Calculations on HfTiRh6In4 [Amm2] with DFT (r2SCAN) yield a reflectivity R(λ = 589 nm) of 47.82 %, a refractive index n (λ = 589 nm) of 3.737, an optical extinction coefficient at a wavelength of 589 nm of 2.491, a refractive index n (λ = 193 nm) of 1.763 and an optical extinction coefficient at a wavelength of 193 nm of 2.086.